Computed values

Compound & Theory & Remark & Activation barrier with respect to the separately adsorbed reactants [eV] \\
\hline
elementary step CH3NC(CH3)NCH2* + O* → CH3NC(CH3)NCH* + OH* on Rh(111) & r2SCAN+rVV10//rev-vdW-DF2 & the same calculation in rev-vdW-DF2 missed its lab check; the slab's lower magnetic state isn't used & 1.54 \\